DFT results

ScIr2In (P4/mmm, no. 123)
functional: HSE06
N(E) within ~0.4 eV of EF: 0.151 states/eV per atom

HfTa7C8 (P2/m, no. 10), neutral Vac_{Ta} (site 1 of 5), 32 atoms per supercell
functional: OFR2
N(E) within ~0.4 eV of EF: 0.289 states/eV per atom

BaPd2PSb (I4/mmm)
functional: PBEsol
N(E) within ~0.4 eV of EF: 0.446 states/eV per atom

Ti2Co3Al3 (P4mm), neutral Co vacancy (next to 2 Al, 6 Co and 4 Ti), 32-atom cell
functional: HISS
N(E) within ~0.4 eV of EF: 0.350 states/eV per atom

CrWN2 (Cm, no. 8), neutral N_{i}, 32 atoms per supercell
functional: r2SCAN
N(E) within ~0.4 eV of EF: 0.339 states/eV per atom
cell spin magnetic moment: 0.088 Bohr magnetons
highest spin moment of any atom: 2.918 Bohr magnetons

TaNb5Co7 (R3m, no. 160), Sn_{Nb} (site 5 of 5), with 20% tin
functional: r2SCAN
remark: doubtful: the cells may be in different spin or electronic states, so their differences needn't come from the stated change
N(E) within ~0.4 eV of EF: 0.925 states/eV per atom
cell spin magnetic moment: 11.03 Bohr magnetons

TaIrNiZn (I-4m2, no. 119)
functional: HISS
N(E) within ~0.4 eV of EF: 0.104 states/eV per atom

WPd2 (Immm), neutral Pd vacancy, 27-atom cell
functional: HSE06
N(E) within ~0.4 eV of EF: 0.449 states/eV per atom